DFT results

WZn3Zr4 in P4/mmm; DFT-r2SCAN; nearest-neighbour bond length d(Zr–W): 2.87 Å; nearest-neighbour bond length d(Zr–Zn): 2.89 Å
Ca2Ti6O11N2 in Cm; DFT-r2SCAN; second-order elastic constant C11: 163 GPa; second-order elastic constant C12: 103 GPa; second-order elastic constant C13: 77.6 GPa; second-order elastic constant C22: 290 GPa; second-order elastic constant C23: 102 GPa; second-order elastic constant C33: 257 GPa
Ga4LaNaS8 in Fddd; DFT-r2SCAN; electron density-of-states effective mass: 0.78 m_0; effective density of states in the conduction band at 300 K: 1.7e+19 cm⁻³; spacing of the two lowest CBs: 0.43 eV; hole effective mass mh*: 1.5 m_0; valence-band density-of-states effective mass: 1.8 m_0; effective density of states at the valence band edge at 300 K: 5.9e+19 cm⁻³
BaGa2I4 in C2/m; DFT-HSE06; theoretical VBM–CBM gap: 2.9 eV
AsFe3N in I4/mcm; DFT-r2SCAN; free-carrier plasma frequency: 2.13 eV; root-mean-square Fermi velocity: 2.08 ×10⁵ m/s; ρ·λ: 24.7 ×10⁻¹⁶ Ω m²; lowest free-carrier plasma energy: 1.33 eV; largest intraband plasma frequency: 2.43 eV; ρλ along the most favorable axis: 20.0 ×10⁻¹⁶ Ω m²
CrNa3Rh2Se6 in C2/m; DFT-r2SCAN; cell volume per atom: 20 Å3/atom
InSn3 in P21/m; DFT-r2SCAN; lightness (L*): 93; redness (a*): 0.00; CIE 1976 b* coordinate: 0.00; CIE 1976 a,b chroma: 0.00
Ta5W4 in I4/mmm; DFT-r2SCAN; second-order elastic constant C11: 356 GPa; second-order elastic constant C12: 185 GPa; second-order elastic constant C13: 200 GPa; second-order elastic constant C33: 354 GPa; second-order elastic constant C44: 62.1 GPa; second-order elastic constant C66: 62.3 GPa
BaGeF in R-3m; DFT-r2SCAN; second-order elastic constant C11: 90.8 GPa; second-order elastic constant C12: 36.2 GPa; second-order elastic constant C13: 31.8 GPa; second-order elastic constant C33: 92.4 GPa; second-order elastic constant C44: 33.4 GPa; second-order elastic constant C14: 8.9 GPa
SnS in P4/nmm; r2SCAN+rVV10; me*: 0.59 m_0 [experiment: SnS (Pnma): electron mass = 0.45 m_e (density-of-states, approximate)]
C15 Mg2Nd; DFT-r2SCAN; R(450 nm): 56 %; R(550 nm): 50 %; R(633 nm): 56 %; R(650 nm): 58 %
MnS3TlU in Cmcm; DFT-r2SCAN; enthalpy of formation: -1.3 eV/atom
Y4Ir7Ga6 in Im-3m; DFT-r2SCAN; second-order elastic constant C11: 245 GPa; second-order elastic constant C12: 113 GPa; second-order elastic constant C44: 83.5 GPa
Ca2PdPt2 in C2/c; DFT-r2SCAN; ε2 at 0.5 eV excluding the intraband (Drude) term: 40; ε2 at 0.75 eV excluding the intraband (Drude) term: 29; ε2 at 1 eV excluding the intraband (Drude) term: 26; ε2 at 1.25 eV excluding the intraband (Drude) term: 19; ε2 at 1.5 eV excluding the intraband (Drude) term: 19; ε2 at 2 eV excluding the intraband (Drude) term: 17
Zr10Ga6N in P-31m; DFT-r2SCAN; enthalpy of formation: -0.8 eV/atom
InNb2Ti2 in C2/m; DFT-r2SCAN; free-carrier plasma frequency: 2.67 eV; root-mean-square Fermi velocity: 2.49 ×10⁵ m/s; ρ·λ: 18.9 ×10⁻¹⁶ Ω m²; lowest free-carrier plasma energy: 2.20 eV; largest intraband plasma frequency: 2.99 eV; ρλ along the most favorable axis: 15.7 ×10⁻¹⁶ Ω m²